Simulation summary

gas-phase dissociative ionization e⁻ + W(SiMe3)F5 → W(SiMe3)F4⁺ + F + 2 e⁻ | PBE0-D3(BJ)//ωB97X-D3(BJ) (remark: not checked against measurements; a ground state's spin is unsure) | thermochemical threshold at 0 K 11.84 eV
gas-phase dissociative electron attachment e⁻ + YH(OEt)2 → YH(OEt) + OEt⁻ | B2GP-PLYP-D3(BJ)//ωB97X-D3(BJ) (remark: not checked against measurements) | thermochemical threshold at 0 K 3.33 eV
1,3-butadiene adsorbed on bare Cu(111), coverage 1.14 per nm², intact | r2SCAN+rVV10 | E_def(surface) 0.16 eV | distortion energy of the adsorbate, E_dist,ads 0.40 eV | interaction energy of the deformed adsorbate and surface -1.68 eV | adsorption energy contribution from nonlocal vdW correlation -0.47 eV
Te_ad on free-standing ML GaTe | r2SCAN+rVV10 (remark: not checked against measurements) | binding energy of the free neutral atom to the sheet (positive if bound) 1.14 eV
gas-phase reaction InCl(NMe2)2 → InCl(NMe2) + NMe2 | a collision-limit estimate on ωB97M-V//PBE0-D3(BJ) (remark: not checked against measurements; a structure keeps a stray imaginary mode) | log10 of the upper-bound first-order rate constant (s⁻¹) in the high-pressure limit at 200 °C -3.4 | log10 of the upper-bound first-order rate constant (s⁻¹) in the high-pressure limit at 300 °C 0.9 | log10 of the upper-bound first-order rate constant (s⁻¹) in the high-pressure limit at 400 °C 3.9
gas-phase proton-transfer reaction RuCl₄ + CH₃OH → Ru(CH₃O)Cl₃ + HCl | transition-state theory with Eckart tunneling on PBE0-D3(BJ)//ωB97X-D3(BJ) (remark: the same calculation in ωB97M-V missed its lab check on rates; a ground state's spin is unsure) | log10 k_HPL at 100 °C (k in cm³/molecule/s) -16.2 | log10 k_HPL at 200 °C (k in cm³/molecule/s) -15.6 | log10 k_HPL at 300 °C (k in cm³/molecule/s) -15.2 | log10 k_HPL at 400 °C (k in cm³/molecule/s) -14.9
perovskite polymorph of SmScO₃, Pnma structure fully optimized at 0 GPa, pseudocubic axes chosen so that a ≤ b ≤ c | LDA (remark: the same calculation in PBEsol on the r2SCAN+rVV10 structure missed its lab check) | ε∞ along a 4.74 | high-frequency dielectric constant along b 5.00 | high-frequency relative permittivity parallel to the c axis 5.00
free-standing (0001) film of 6 cation layers cut from hexagonal (P-3m1) La2O3, pristine surface, indexed using lattice parameters 3.9, 3.9 and 6.1 Å | r2SCAN+rVV10 (remark: this method missed its lab check) | interlayer relaxation between cation layers 1 and 2 relative to the bulk (numbered from the surface, averaged over both faces) 0.1 % | interlayer relaxation between cation layers 2 and 3 relative to the bulk (numbered from the surface, averaged over both faces) 0.0 % | interlayer relaxation between cation layers 3 and 4 relative to the bulk (numbered from the surface, averaged over both faces) -0.2 %
amorphous Al₂O₃ surface bearing 7.2 OH groups per nm², reaction O-H* + MoCl5 → O-MoCl4* + HCl at a full inhibitor layer of HCOOH (bound by HCOOH + OH* → CHO2* + H2O; 4.5 per nm²), less one molecule per cell,, slab cell with a surface area of 1.11 nm² | r2SCAN+rVV10 (remark: not checked against measurements; one patch of a glass that a learned potential made; the slab has a lower form) | saddle-point energy relative to the isolated reactants 0.56 eV | activation barrier relative to the adsorbed state 2.07 eV | ΔETS, inhibited minus uninhibited surface, each at its best site 1.88 eV | reaction energy from the separated reactants to the adsorbed products -0.87 eV | ΔE, separated reactants → separated products -0.38 eV
an isolated pair of neutral Ar and Pt atoms, lowest electronic state found, head-on collision, by centre-of-mass energy | scalar-relativistic MP2 (remark: not checked against measurements) | r_min(E = 300 eV) 0.846 Å | r_min(E = 1000 eV) 0.614 Å | r_min(E = 3000 eV) 0.4326 Å
a free-standing (001) film of 6 cation layers cut from brookite (Pbca) TiO2, indexed on a 9.2 × 5.4 × 5.1 Å cell, with 2 HF taken up on each face per 50 Å² cell | r2SCAN+rVV10 (remark: the same calculation in HSE06 missed its lab check; sensitive to the arrangement of H; the k-mesh can miss a band edge) | IP (bulk VBM, average of both sides) 8.00 eV
solid Co(C8H7F3NO2)2 (C8H7F3NO2 has SMILES Cc1nc(C=C([O-])C(F)(F)F)oc1C), molecular crystal, space group P21/c, Z = 4 in the primitive cell | rev-vdW-DF2 | average Co-O bond distance 1.934 Å | average Co-N bond distance 1.948 Å | smallest intermolecular F–H separation 2.38 Å | shortest intermolecular F···F distance 2.65 Å | smallest intermolecular O–H separation 2.49 Å | smallest intermolecular Co–C separation 3.57 Å
AbA–BcB–CaC–BcB stacking configuration of 4-layer MoSe₂, registry given bottom first, anions in caps | r2SCAN+rVV10 (remark: not checked against measurements) | energy of the valence band top at the Gamma point measured from the vacuum level above -5.224 eV | fraction of the VBM state localized on layer 1 from the bottom 5 % | fraction of the VBM state localized on layer 2 from the bottom 34 % | fraction of the VBM state localized on layer 3 from the bottom 48 % | fraction of the VBM state localized on layer 4 from the bottom 12 % | conduction band edge Ec at 0.56 of the Γ–K distance from the zone center, relative to the vacuum level on the upper side -4.098 eV
amorphous SiO₂ surface bearing 4.1 OH groups per nm², reaction [C4H7O2]* + Ru(tmm)(CO)3 → [C4H7O2]Ru(tmm)(CO)2* + CO (Ru(tmm)(CO)3 = tricarbonyl(trimethylenemethane)ruthenium) at a full inhibitor layer of butanoic acid (bound by nPrCOOH + OH* → C4H7O2* + H2O; 3.4 per nm²), less one molecule per cell,, 1.45 nm² supercell, gas pressure 10 Pa | transition-state theory on rev-vdW-DF2//r2SCAN+rVV10 (remark: not checked against measurements; an unconfirmed saddle; one patch of a glass that a learned potential made; the slab has a lower form; with estimated vibrations) | log10 of the surface reaction rate constant relative to the adsorbed state, k in s⁻¹, T = 250 °C -3.7
zinc-blende SiGe [F4̄3m], vacancy–Ga defect pair (VSi–GaSi), ordered alloy, total magnetic moment 1 μB for q = -2 and 0 μB for q = -3 | r²SCAN (remark: the same atoms are lower as another defect; the pair isn't bound at some charges; one charge would lose its carrier to a band) | generalised configuration coordinate offset ΔQ between the -2 and -3 charge states 2.20 amu^½ Å | peak atomic displacement for the -2/-3 charge-state pair 0.12 Å
gas-phase dissociative electron attachment e⁻ + InMe2(NHtBu) → InMe2 + NHtBu⁻ | r2SCAN-D4//ωB97X-D3(BJ) (remark: not checked against measurements) | thermochemical threshold at 0 K 2.13 eV
bare NiSi (010) substrate (Pnma axes, b < a, c), surface Si atom (bonded to 4 Ni and Si, and to Se of the adsorbate; 0.1 Å above the adsorbate-free surface's top heavy atom) beside reacted H2Se (split into Se (on Ni and Si) and 2 × H (on Si)), θ = 0.89 nm⁻² | r2SCAN on r2SCAN+rVV10 geometries (remark: the thin slab distorts; the surface is metastable, as it has a lower form; other products may be lower) | Si Bader charge (ground state) 0.66 e | Bader charge on Si in the core-hole state, including the charge of the hole -0.27 e
benzene adsorbed on bare NiAl(110), coverage 1.08 per nm², intact | rev-vdW-DF2 (remark: the same calculation in r2SCAN+rVV10 missed its lab check) | binding energy to the surface (negative if bound) -0.47 eV
clean Co(0001) single-crystal surface, ordered monolayer of the carboxylic acid C3H6O2 (R-COOH → RCOO* + ½ H2, R = ethyl), molecular coverage 4.76 nm⁻², 1 per periodic cell | rev-vdW-DF2 (remark: not checked against measurements; uncertain by about 0.2 μB) | ΔM_spin of the FM slab upon adsorption 0.0 μB per molecule
tetragonal diplatinum silicide (Pt₂Si) [I4/mmm], silicon-on-platinum-site plus platinum monovacancy pair | r2SCAN + transition-state theory with r2SCAN vibrations (remark: this method missed its lab check on diffusion in compounds; a lower path may exist) | lg D of the migrating defect in the [001] direction (c axis), D in cm² s⁻¹, 300 °C -12.4
silicon vacancy close to the Si(001)/HfO₂ interface, site coordinated to 4 Si in the Si layer, 3.1 Å below its upper (001) interface with HfO₂ (interface 1) | HSE06 (remark: one site in one model; one charge is only metastable; includes a wider rearrangement of the stack; this method missed its lab check; includes rebonding) | vertical charge transition level above the Si VBM (charge 0 → -1) 1.72 eV | relaxation energy after the vertical transition from charge 0 to -1 0.49 eV | vertical charge transition level above the Si VBM (charge -1 → 0) 0.32 eV | relaxation energy after the vertical transition from charge -1 to 0 0.91 eV | mass-weighted structural difference between the equilibrium geometries in charge states 0 and -1 17.3 amu^½ Å
tetragonal (P42/nmc) ZrO2 with La on 6.25% of the cation sites, Gd on 6.25% of the cation sites and compensating vacancies on 3.12% of the O sites, stress-free, one quasi-random Zr28La2Gd2O62 cell | r2SCAN+rVV10 | volume per cation site 34.39 Å3
oxidative addition step from Ru(dmbd)(CO)₂ and NH₃ to RuH(dmbd)(NH₂)(CO)₂ (gas phase), dmbd: 2,3-dimethylbutadiene | ωB97X-D3(BJ) | activation entropy at 298 K and 1 bar relative to the separated reactants on the singlet surface -161.6 J/(mol K) | zero-point energy of the singlet transition state relative to the separated reactants -2.3 kJ mol⁻¹
the reactant complex of the gas-phase reaction Al(CH3)3 + Si(NH2)4 → Al(NHSi(NH2)3)(CH3)2 + CH4, singlet; second reactant: a molecular model of an amino group; surface modeled: silicon nitride | r2SCAN-D4//ωB97X-D3(BJ) (remark: not checked against measurements) | ΔH_298 with respect to the isolated reactants -108.1 kJ mol⁻¹
amorphous HfO₂ surface bearing 6.7 OH groups per nm², reaction Hf(NEtMe)4 → HfC12H32N4(H)* (in which the surface's O-H bond parts, with what it took from the surface in brackets; Hf(NEtMe)4 = tetrakis(ethylmethylamido)hafnium) at a full inhibitor layer of butylphosphonic acid (bound by BuPO3H2 + OH* → PC4H10O3* + H2O; 3.3 per nm²), 1.19 nm² supercell, gas pressure 10 Pa | transition-state theory on ωB97M-V//r2SCAN+rVV10 (remark: not checked against measurements; an unconfirmed saddle; one patch of a glass that a learned potential made; the product can fall back, so it assumes a further step that takes 1 s; with estimated vibrations) | log₁₀ of the net reaction rate per surface site (s⁻¹) at 150 °C, side reactions ignored -19.0 | log₁₀ of the net reaction rate per surface site (s⁻¹) at 250 °C, side reactions ignored -19.2 | log₁₀ of the net reaction rate per surface site (s⁻¹) at 350 °C, side reactions ignored -19.4
antipolar orthorhombic (Pbca) HfO2 with Zr on 25% of the cation sites, with the dopants filling adjacent cation planes in turn, normal to the polar phase's a axis, unstrained Hf₂₄Zr₈O₆₄ supercell | r²SCAN (remark: not checked against measurements) | energy relative to the polar orthorhombic Pca2_1 phase -14.6 meV per formula unit
gaseous MoO2Me, name: methyldioxomolybdenum | binary-encounter-Bethe (BEB) theory on Hartree-Fock orbitals with an ωB97M-V threshold (remark: not checked against measurements; Hartree-Fock's electronic state may differ from DFT's) | total electron ionization (EI) cross-section maximum 9.50 Å² | electron energy at the ionization cross section maximum 88 eV
Al(hfac)(CH3)2 adsorbed on Al-terminated θ-CuAl2(001), hfac: hexafluoroacetylacetonate | r2SCAN+rVV10//rev-vdW-DF2 (remark: the same calculation in rev-vdW-DF2 missed its lab check) | ΔE_ads (negative for stable adsorption) -2.61 eV | ΔE_form, energy zero set by solid Al and CH₄, H₂O, HF and H₂ gases 7.35 eV
gaseous ClOF, name: fluorooxochlorine | CCSD(T)//ωB97X-D3(BJ) (remark: not checked against measurements) | vertical ionization energy 10.85 eV | adiabatic ionisation energy 10.74 eV | vertical electron affinity 0.37 eV | electron affinity E(optimized neutral) − E(optimized anion) 2.96 eV | anion vertical electron detachment energy (VEDE) 4.60 eV
zinc-blende boron monophosphide [F4̄3m], interstitial Si atom (Siᵢ), 1 × 10²⁰ neutral defects per cubic centimeter | r2SCAN + T-matrix and Boltzmann transport (remark: this method missed its lab check) | suppression of the phonon thermal conductivity at 300 K 66 % | excess thermal resistivity at 300 K 4.0 m K/kW
amorphous multicomponent oxide with In, Ga and Zn cations in a mole ratio of 1:3:2, In atom (with a share of the trapped electrons; neighbours O at 2.07, 2.11, 2.14 and 2.50 Å; nearest metal Ga at 2.78 Å; 1.57 Å from the defect) at an O vacancy (charge 0; the missing O was bonded to 2 In and 1 Ga; nearest metals In at 1.6 Å, Ga at 1.9 Å, In at 2.0 Å, Ga at 3.2 Å and Ga at 3.2 Å) | r²SCAN (remark: such values missed their lab check, which had only other elements; a learned potential made the glass) | C_Q(¹¹⁵In) -167 MHz | electric field gradient asymmetry parameter 0.53
Pt(PF₃)₃ dissociation into Pt(PF₃)₂ and PF₃ on the Si-terminated (011) surface of PtSi (lattice axes b < a < c) | harmonic transition-state theory on optB88-vdW//rev-vdW-DF2 (remark: the same calculation in rev-vdW-DF2 missed its lab check on barriers) | log10(kf/s⁻¹) at 200 °C 9.9 | log10(kf/s⁻¹) at 300 °C 10.5 | log10(kf/s⁻¹) at 400 °C 11.0 | 300 °C reverse rate constant per site at unit coverages, log10(k/s⁻¹) 8.7